{"formula": "unsupported (001) nanosheet comprising 6 cationic layers of orthorhombic Pca21-HfO2", "case": "polar axis c, 1×2 cell, with 2 × (OH⁻ added on the positive face and H⁺ added on the negative face), doped with 1 Be for Hf and 1 O vacancy per 52 Å² cell, dopants in the outermost cation layer at the polarization's negative face", "xc": "LDA on r2SCAN+rVV10 geometries", "remark": "the same calculation in r2SCAN+rVV10 missed its lab check; includes a lasting rearrangement of the host; includes a rearrangement of a face with the dopants in the middle", "ΔE_seg(Be) relative to the middle of the film, < 0 if favorable [eV per Be]": -1.416}
{"formula": "unsupported (100) nanosheet comprising 6 cationic layers of orthorhombic Pca21-Hf0.5Zr0.5O2", "case": "polar axis c, Hf and Zr in alternate planes, 1×2 cell, bare, doped with 1 Be for Hf and 1 O vacancy per 51 Å² cell, dopants in the second cation layer at the face with the lower vacuum level before doping", "xc": "r2SCAN+rVV10", "remark": "this method missed its lab check; the doped film is only metastable; the doped film is only metastable with the dopants in the middle; includes a rearrangement of a face with the dopants in the middle", "ΔE_seg(Be) relative to the middle of the film, < 0 if favorable [eV per Be]": -1.791}
{"formula": "freestanding MgO thin film with (100) surfaces and 7 cation layers derived from the Fm-3m rocksalt structure", "case": "3×3 cell, bare, doped with 1 Be for Mg per 79 Å² cell, dopants in the outermost cation layer", "xc": "LDA on r2SCAN+rVV10 geometries", "remark": "the same calculation in r2SCAN+rVV10 missed its lab check", "ΔE_seg(Be) relative to the middle of the film, < 0 if favorable [eV per Be]": -0.230}